Within r²SCAN, In$_{4}$RhMg in No. 140 is found to have a single-crystal elastic constant C11 of 93.9 GPa, a single-crystal elastic constant C12 of 59.4 GPa, a single-crystal elastic constant C13 of 56.5 GPa, a single-crystal elastic constant C33 of 111 GPa, a single-crystal elastic constant C44 of 17.2 GPa and a single-crystal elastic constant C66 of 25.6 GPa.